DFT results

PET-OMat-S (machine-learned potential) run on Bi4Ag3PdBa2 (space group No. 115) finished: enthalpy of formation = -0.43 eV/atom
DFT (PBEsol) run on PdV5(100) slab (space group No. 12), t_film = 13.3 Å finished: surface formation energy = 3.24 J m-2